Simulation summary

Fe2CuGa in P4/mmm
functional: r2SCAN
volume: 12.2 Å³ per atom